Simulation summary

cubic niobium monocarbide (NbC) in Fm-3m, #225, in shear on (110) along [1-10], other stresses relaxed
functional: RPBE
remark: past the first instability in r2SCAN
shear stress (true) at 10.5% applied shear strain: 23.9 GPa
shear stress (true) at 14% applied shear strain: 29.1 GPa
shear stress (true) at 17.5% applied shear strain: 32.1 GPa
shear stress (true) at 21% applied shear strain: 33.0 GPa
shear stress (true) at 24.5% applied shear strain: 32.2 GPa

hexagonal tungsten disulfide (WS2) in P6_3/mmc, #194, 2H polytype, in shear on (10-10) along [-12-10], other stresses relaxed
functional: r2SCAN+rVV10
remark: past the first instability in r2SCAN+rVV10
shear stress (true) at 14% applied shear strain: 11.5 GPa
shear stress (true) at 17.5% applied shear strain: 12.9 GPa
shear stress (true) at 21% applied shear strain: 13.4 GPa
shear stress (true) at 24.5% applied shear strain: 13.3 GPa
shear stress (true) at 28% applied shear strain: 12.5 GPa

CoSn in P6/mmm, CoSn-type structure, in shear on (0001) along [-12-10], other stresses relaxed
functional: r2SCAN
remark: run without spin, though a magnetic state lies lower at the highest stress
shear stress (true) at 21% applied shear strain: 12.1 GPa
shear stress (true) at 24.5% applied shear strain: 12.5 GPa
shear stress (true) at 28% applied shear strain: 12.6 GPa
shear stress (true) at 31.5% applied shear strain: 12.4 GPa
shear stress (true) at 35% applied shear strain: 12.1 GPa

cubic palladium (Pd) in Fm-3m, #225, in shear on (111) along [-1-12], other stresses relaxed
functional: PBEsol
shear stress (true) at 1.4% applied shear strain: 0.54 GPa
shear stress (true) at 3.5% applied shear strain: 1.46 GPa
shear stress (true) at 7% applied shear strain: 3.05 GPa